- clean rutile SnO2 (110) surface, ordered monolayer of the alcohol C12H26O (R-OH → RO* + H*, R = dodecyl, H* on a surface anion), surface density 4.66 molecules per nm², 2 in each cell: BEEF-vdW on rev-vdW-DF2 geometries (remark: this kind of calculation missed its lab check; sensitive to the slab's thickness; such changes were mostly too negative; protons moved, so the layer isn't quite the equation's product) change in work function on coating (the step in the vacuum level, with no band bending) -2.08 eV
- bare anatase TiO2(101), ordered monolayer of the carboxylic acid C12H25NO2 (R-COOH → RCOO* + H*, R = 11-aminoundecyl, H* on a surface anion), 5.17 molecules per nm², 2 per cell: BEEF-vdW on rev-vdW-DF2 geometries (remark: this kind of calculation missed its lab check; such changes were mostly too negative) change in work function on coating (the step in the vacuum level, with no band bending) -0.34 eV
- bare tetragonal SrTiO3(001), SrO-ended, ordered monolayer of the alcohol C4H10O (R-OH → RO* + H*, R = butyl, H* on a surface anion), surface density 3.3 molecules per nm², 1 in each cell: rev-vdW-DF2 (remark: this kind of calculation missed its lab check; such changes were mostly too negative) change in work function on coating (the step in the vacuum level, with no band bending) 1.15 eV
- bare Ir(111) substrate, ordered monolayer of the carboxylic acid C11H5F17O2 (R-COOH → RCOO* + ½ H2, R = 1H,1H,2H,2H-perfluorodecyl), surface density 2.62 molecules per nm², 1 in each cell: r²SCAN+rVV10 on rev-vdW-DF2 geometries (remark: this kind of calculation missed its lab check; such changes were mostly too negative) change in work function on coating -1.01 eV
- bare Ta(110) substrate, ordered monolayer of the carboxylic acid C7H5F9O2 (R-COOH → RCOO* + ½ H2, R = 1H,1H,2H,2H-perfluorohexyl), surface density 3.26 molecules per nm², 1 in each cell: r²SCAN+rVV10 on rev-vdW-DF2 geometries (remark: this kind of calculation missed its lab check; such changes were mostly too negative; a carboxylate has bent over, and binds through its carbon too) change in work function on coating 0.23 eV
- bare β-Mo2N(001), ordered monolayer of the thiol C12H26S (R-SH → RS* + ½ H2, R = dodecyl), surface density 5.54 molecules per nm², 1 in each cell: BEEF-vdW on rev-vdW-DF2 geometries (remark: this kind of calculation missed its lab check; r2SCAN+rVV10's magnetism here may be an artefact; such changes were mostly too negative) change in work function on coating -0.51 eV
- α-Al2O3(0001) (hydroxylated, 15.3 μ-OH/nm²), ordered monolayer of the aminosilane C10H12F5NSi (O-H* + R-SiMe2(NMe2) → O-SiMe2R* + HNMe2, R = pentafluorophenyl), surface density 2.04 molecules per nm², 2 in each cell: rev-vdW-DF2 (remark: this kind of calculation missed its lab check; such changes were mostly too negative) change in work function on coating (the step in the vacuum level, with no band bending) 0.97 eV
- bare Au(111) substrate, ordered monolayer of the carboxylic acid C3H6O2 (R-COOH → RCOO* + ½ H2, R = ethyl), surface density 4.58 molecules per nm², 1 in each cell: rev-vdW-DF2 (remark: this kind of calculation missed its lab check; such changes were mostly too negative; without the herringbone reconstruction) change in work function on coating -0.90 eV